Computed values

1. carbon-depositing step CH₃NC* → CH₃N* + C* on the (321) face of molybdenum: RPBE//rev-vdW-DF2 forward barrier E_a,fwd, referenced to the adsorbed reactant 0.84 eV
2. the reaction BHOC(CH3)(CHC(CH3)(O))* → acac* + BH* on Ru(10-15), acac: acetylacetonate: RPBE//rev-vdW-DF2 forward barrier E_a,fwd, referenced to the adsorbed reactant 0.49 eV